Crystal, Space group, Theory, Result
Cu2SiSe2S, Cmc21, r2SCAN with spin–orbit coupling, energy separation of the spin-split valence bands 13 meV; spin-orbit-induced spin splitting in the conduction band 2 meV; conduction-band spin-splitting coefficient α 0.16 eV Å
Tl2RbAsBr6, No. 148, r2SCAN with spin–orbit coupling, energy separation of the spin-split valence bands 0.00 meV; linear spin-splitting coefficient for holes 0.00 eV Å; spin-orbit-induced spin splitting in the conduction band 0.00 meV; conduction-band spin-splitting coefficient α 0.00 eV Å
AgRhSe2, P63/mmc, r2SCAN with spin–orbit coupling, energy separation of the spin-split valence bands 0.00 meV; linear spin-splitting coefficient for holes 0.00 eV Å; spin-orbit-induced spin splitting in the conduction band 0.00 meV; conduction-band spin-splitting coefficient α 0.00 eV Å
Na2CsSbCl6, No. 146, r2SCAN with spin–orbit coupling, energy separation of the spin-split valence bands 12 meV; split-off gap in the conduction band 0.55 eV; spin-orbit-induced spin splitting in the conduction band 22 meV; conduction-band spin-splitting coefficient α 0.20 eV Å
CaZnOSe, Pca21, r2SCAN with spin–orbit coupling, energy separation of the spin-split valence bands 19 meV; linear spin-splitting coefficient for holes 0.24 eV Å; spin-orbit-induced spin splitting in the conduction band 0.00 meV
CdGa2Cl8, C2/m, r2SCAN with spin–orbit coupling, energy separation of the spin-split valence bands 0.00 meV; linear spin-splitting coefficient for holes 0.00 eV Å; spin-orbit-induced spin splitting in the conduction band 0.00 meV; conduction-band spin-splitting coefficient α 0.00 eV Å
TaSc2LiN4, No. 42, r2SCAN with spin–orbit coupling, energy separation of the spin-split valence bands 0.00 meV; spin-orbit-induced spin splitting in the conduction band 0.00 meV; conduction-band spin-splitting coefficient α 0.08 eV Å
C22H38N2O6S2, No. 2, r2SCAN with spin–orbit coupling, energy separation of the spin-split valence bands 0.00 meV; linear spin-splitting coefficient for holes 0.00 eV Å; spin-orbit-induced spin splitting in the conduction band 0.00 meV; conduction-band spin-splitting coefficient α 0.00 eV Å